Computed values

near-interfacial V_O in an amorphous La2O3/SiO2 bilayer, both layers amorphous, 0.3 Å into the amorphous SiO2 from interface 1, total charge 0, reaction: the O vacancy + H2 → 2 H on its cations by r²SCAN+rVV10 (remark: one path at one site in one model; the H2 is bound to the site; the start is hardly a minimum; not checked against measurements) → ΔE_IS vs. neutral site + H2(g) 0.29 eV